Al₃Nb (space group #139), stoichiometric composition, Strukturbericht D0_22 / PBEsol + transition-state theory with r2SCAN vibrations (remark: the same calculation in r2SCAN missed its lab check on diffusion in compounds; leaves out a mechanism that could be faster; a lower path may exist) / local Arrhenius slope −k_B ∂ln D/∂(1/T) at 300 °C for net-transport, non-tracer D of Nb within the basal plane: 4.70 eV / lg(D_⊥c/(cm²/s)) of Nb, net-transport non-tracer diffusivity, T = 100 °C: -63.7 / lg(D_⊥c/(cm²/s)) of Nb, net-transport non-tracer diffusivity, T = 300 °C: -41.6 / lg(D_⊥c/(cm²/s)) of Nb, net-transport non-tracer diffusivity, T = 400 °C: -35.4
NbSi₂ (space group #180), 0.2 at.% Si-rich / r2SCAN + transition-state theory with r2SCAN vibrations (remark: this method missed its lab check on diffusion in compounds; a lower path may exist) / local Arrhenius slope −k_B ∂ln D/∂(1/T) at 300 °C for net-transport, non-tracer D of Nb within the basal plane: 4.36 eV / lg(D_⊥c/(cm²/s)) of Nb, net-transport non-tracer diffusivity, T = 100 °C: -62.4 / lg(D_⊥c/(cm²/s)) of Nb, net-transport non-tracer diffusivity, T = 300 °C: -41.7 / lg(D_⊥c/(cm²/s)) of Nb, net-transport non-tracer diffusivity, T = 400 °C: -36.1 / D_0,⟂c(Nb), net-transport diffusion coefficient, not tracer: 0.0004 cm²/s / activation volume for Nb diffusion perpendicular to the c axis, net transport rather than tracer: 0.86 atomic volumes